DFT results

Task: estimate the HSE06 result for the As(Si)-Zr(Si) complex in quartz (SiO₂) [P3₂21] (N↑ − N↓ equivalent to 0 μB at q = +1 and 1 μB at q = 0) (remark: one charge is never the lowest (negative U); one vibration describes it poorly; such values missed their lab check).
Answer: Huang–Rhys factor S for relaxation in charge state +1 from the geometry of charge state 0 120, effective harmonic phonon energy of the q = +1 potential energy curve in the +1/0 configuration coordinate diagram 23 meV, Huang–Rhys factor S for relaxation in charge state 0 from the geometry of charge state +1 89, effective harmonic phonon energy of the q = 0 potential energy curve in the +1/0 configuration coordinate diagram 26 meV and spectral width of the emission at T = 0 K (h⁺ capture, initial q = 0) 0.65 eV